Calculated properties

O dangling bond (backed by one Si) near the interface of SiO2 on Si(001) under 1.5% biaxial compression, 5.4 Å into the amorphous SiO2 from interface 1 by hybrid DFT (HSE06) (remark: one site in one model; shallow levels aren't counted; a nearby site is lower; a lower state of another sort isn't counted) → single stable charge state over the full range of EF in the Si gap -1 e